DFT results

Calculations on Mo(CO)6 adsorbed on a full inhibitor layer of CF3COOH (bound by CF3COOH + OH* → C2O2F3* + H2O; 3.4 per nm²), less one molecule per cell, on a-SiO2 slab with 4.1 surface OH per nm² (slab cell with a surface area of 1.45 nm²) with transition-state theory on r²SCAN+rVV10 (remark: not checked against measurements; one patch of a glass that a learned potential made; the slab has a lower form; with estimated vibrations) yield an activation energy for molecular desorption from the Arrhenius equation at 250 °C of 0.57 eV, a log10 of the pre-exponential for desorption of the adsorbed molecule without reaction, in s⁻¹, at 250 °C of 16.4, a log10 of the rate coefficient for molecular desorption in s⁻¹ at 150 °C of 9.6, a log10 of the rate coefficient for molecular desorption in s⁻¹ at 250 °C of 11.0 and a log10 of the rate coefficient for molecular desorption in s⁻¹ at 350 °C of 11.8.